Simulation summary

Calculations on an O atom (bonded to 4 In; to 3 In without the defect; 3.58 Å from the defect) at interstitial H (charge +1; as a hydroxyl; nearest metals Zn at 2.5 Å, In at 2.7 Å, Zn at 2.7 Å, In at 2.8 Å and Ga at 3.1 Å) in amorphous In-Ga-Zn-O (In:Ga:Zn = 2:3:1) with HSE06 on r2SCAN geometries (remark: such values missed their lab check; a learned potential made the glass; includes a lasting rearrangement of the glass) yield a ¹⁷O quadrupolar coupling constant C_Q of 3.63 MHz.

With rev-vdW-DF2, we obtain for loss of one H atom from adsorbed AlH2Cl to the surface, forming AlHCl* and H*, on Al-terminated Ni2Al3(10-11) (remark: this method puts whole depositions too far uphill) an energy change of the surface reaction, each species adsorbed on its own of 0.03 eV.

Calculations on a Cl atom (bonded to In, and to Ti of the surface; one of 3 alike) of intact adsorbed InCl3 on clean TiN(100) (at a coverage of 0.86/nm²) with RPBE ΔSCF on r2SCAN+rVV10 geometries (remark: its lab check passed, but had no case like this; partly dissociated, with a bond stretched by over 18%) yield a binding energy of the Cl 2p3/2 photoemission line (zero at the Fermi level, calibrated using one measured line) of 198.45 eV.

Calculations on Tc on Ga's site in wurtzite GaN (P63mc) (charge +2, spin 1, about C3v symmetry, nucleus: Tc with 4 N at 1.90 to 1.92 Å, part of the defect and with the most spin) with DD-PBE0 on HSE06 geometries yield an atomic spin population (Voronoi partitioning) of 1.415 electrons.

Calculations on the bound vacancy–iodine pair in Ni (#225) (ferromagnetic, I with 12 Ni neighbors, vacancy formation included, I referenced to gas-phase I2) with r2SCAN on rescaled RPBE geometries (remark: not checked against measurements; this functional tends to overestimate metals' moments) yield a dissolution energy neglecting zero-point vibrations of 3.01 eV and a heat of solution with the ZPE correction calculated in RPBE of 3.02 eV.

With HSE06, we obtain for substitutional fluorine on the oxygen site complexed with substitutional aluminum on the zirconium site (FO–AlZr) in ordered Hf0.5Zr0.5O2 (#7) (polar orthorhombic phase, Hf and Zr in alternate (001) planes, charge -1, spin 1/2, on the O site with 1 Hf and 2 Zr at a mean 2.11 Å, about C1 symmetry, nucleus: Zr with 7 O at 2.06 to 2.29 Å, 3.49 Å from the atom with the most spin) (remark: hardly checked against measurements for such a metal; much of the isotropic part may be the PAW potential's error; the isotropic part is numerically unsure by about 3 MHz; the orbital term is left out, and may be large; the isotropic part lacks core polarization) a ⁹¹Zr principal hyperfine coupling constant of smallest magnitude of 6.46 MHz, an intermediate-magnitude principal value of the ⁹¹Zr hyperfine tensor of 10.8 MHz and a ⁹¹Zr hyperfine interaction tensor eigenvalue of greatest magnitude of 12.6 MHz.

With r2SCAN, we obtain for Ti diffusion along the Σ3 (110) twist grain boundary in bcc Mo (remark: this method missed its lab check) an energy barrier for migration along [1-12] of the pair formed by Ti on a Mo site and a Mo vacancy of 1.33 eV and an energy barrier for migration along [1-1-1] of the pair formed by Ti on a Mo site and a Mo vacancy of 1.04 eV.

Calculations on the reaction Co(acac)2* → Co(acac)* + acac* on Si-terminated CoSi2(111) precovered with 2.7 acac per nm² (1.49 nm² cell, acac: acetylacetonate) with RPBE//rev-vdW-DF2 (remark: the barrier may be far too high, as the path may not begin at the reactant's lowest pose; the layer rearranges into a higher form than its reference, and a lower one may exist; the search may have missed a lower arrangement of the layer) yield an Ea,app (from the gas-phase reactant) of 4.24 eV.

Calculations on a Zn atom (bonded to 4 O at 1.93 to 2.08 Å) in amorphous In-Ga-Zn-O (In:Ga:Zn = 3:1:1) (pristine structure from quench run 7) with LAK on r2SCAN geometries (remark: such values missed their lab check; a learned potential made the glass; the sign means little, as η is near 1) yield a ⁶⁷Zn quadrupole coupling constant (C_Q) of 13.7 MHz.

Calculations on a Zn atom (bonded to 4 O; 3.26 Å from the defect) at an O vacancy with one H 4.2 Å away (charge +1; as H on metal; the missing O was bonded to 3 In and 1 Zn; the metals nearest to the vacant site are In at 2.0 Å, In at 2.3 Å, In at 2.5 Å, Zn at 2.6 Å and Zn at 2.6 Å) in a-InZnO (In:Zn = 1:1) with r2SCAN (remark: such values missed their lab check; a learned potential made the glass) yield a ⁶⁷Zn quadrupole coupling constant (C_Q) of -19.7 MHz and an EFG tensor asymmetry of 0.52.

With r2SCAN+rVV10, we obtain for adsorbed SiH2I2 on 4H-SiC(0001):H with every surface Si site bearing one H (adsorbed as the whole molecule, 1.02 per square nanometre) an adsorption-induced deformation energy of the surface of 0.00 eV, an adsorbate distortion energy of 0.00 eV, an adsorbate-surface interaction energy relative to the deformed fragments of -0.31 eV, a non-local van der Waals contribution to the adsorption energy of -0.26 eV, a ΔZPE_ads of 0.01 eV and a highest adsorbate harmonic frequency of 2259 cm-1.

Calculations on the Al/Ru-terminated RuAl(110) slab with Zn substituted for one of its top-layer Ru atoms with RPBE on rescaled rev-vdW-DF2 geometries (remark: the same calculation in rev-vdW-DF2 missed its lab check on pure metals) yield a substitution energy of Zn for Ru relative to bulk Zn and bulk Ru of -0.53 eV and an energy of the impurity at this site relative to the same kind of site 4.2 Å deep (negative means more stable here) of -1.10 eV.